Simulation summary

CH3C(C)C(C)CH3(ads) → CH3C(C)C(C)CH2(ads) + H(ads) on the Ru(0001) surface by optB88-vdW//rev-vdW-DF2 (remark: the same calculation in rev-vdW-DF2 missed its lab check) => activation energy from the adsorbed reactant 0.88 eV
SiHCl3(ads) → SiCl3(ads) + H(ads) on the Mo(321) surface by RPBE//rev-vdW-DF2 (remark: the path may rise further; it probably has a faster way to split; only an estimate, as no saddle converged; further bonds break past the saddle) => activation energy from the adsorbed reactant 0.14 eV, transition-state energy relative to the gas-phase reactant 0.21 eV